DFT results

crystal, case, functional, remark, result
As-vacancy defect near the interface of pseudomorphically strained In0.5Ga0.5P on GaAs(001), "4.9 Å inside the GaAs layer from interface no. 1, 4-fold Ga coordination", TASK, one site in one model; one charge is only metastable; the same calculation in HSE06 missed its lab check, defect transition level (+3/+2) above E_V of GaAs -0.08 eV; defect transition level (+3/+1) above E_V of GaAs -0.26 eV; defect transition level (+2/+1) above E_V of GaAs -0.44 eV
O vacancy near the Al2O3/As-terminated GaAs(001) interface, "a-Al2O3, 4.7 Å from interface 1 = upper As-terminated GaAs(001) surface in contact with Al2O3, 2×Al coordination", HSE06, one site in one model; one charge is only metastable; this method missed its lab check, "defect transition level (+1/0) above E_V of GaAs -1.02 eV; E_c − E(+1/0), GaAs 2.27 eV; thermodynamic transition level ε(+1/0) relative to the valence band maximum of amorphous Al2O3 2.89 eV; (+1/0) charge transition level below the CBM of amorphous Al2O3 2.55 eV"
gallium vacancy near the interface of HfO2 with the (110) surface of GaAs, "1.1 Å into the GaAs from interface 2, the lower (110) face of GaAs against HfO2, site bonded to 3 As + 1 O", r2SCAN, one site in one model; one charge is only metastable; the defect moves or rebonds away from this site; the same calculation in HSE06 missed its lab check, defect transition level (+1/0) above E_V of GaAs -0.36 eV; defect transition level (0/-1) above E_V of GaAs -0.08 eV